First-principles data

With r²SCAN, we obtain for MgGa2O4 (R3m) a computed smallest direct gap of 3.239 eV.

Calculations on tetragonal carbon dioxide (P42/mnm, No. 136) (at 6 GPa) with rVV10 yield a lowest optical phonon at the zone centre (negative if imaginary) of 158.7 cm⁻¹.

Calculations on Zr4Pd4In2BiSb (I-4) (+1.5% biaxial strain in the (001) plane) with r²SCAN yield a volume of 22.1 Å³/atom.

With SCAN+rVV10, we obtain for rhombohedral HfTi3CrC5 (hafnium titanium chromium carbide) (R3m, No. 160) (-1.5% biaxial strain in the (0001) plane) a volume of 9.9 Å³/atom.

With SCAN+rVV10, we obtain for AuS2I (C2221) an energy of formation of -0.16 eV/atom.

Calculations on tetragonal Ba2Au3Pb4As (barium gold lead arsenide) (P-4m2, No. 115) (on the lattice of Ba2Au3Sn4As) with HISS yield a computed band gap of 0.00 eV.

Calculations on orthorhombic CaAu5Ge2 (calcium gold germanide) (Immm, No. 71) with r²SCAN yield a volume of 20.0 Å³/atom.

Calculations on tetragonal Cu5AgSe (copper silver selenide) (P4/mmm, No. 123) with GGA-PBEsol yield a lowest optical phonon at the zone centre (negative if imaginary) of 89.85 cm⁻¹.